ZrSnS<sub>2</sub>Se<sub>2</sub> in P3m1, no. 156 / HSE06@PBE / calculated band gap: 1.32 eV
TiGeSiO<sub>6</sub> in P2, no. 3, uniaxial strain ∥ [010]: -1% / PET-OMAD-S (machine-learned potential) / V/N: 16.7 A^3/atom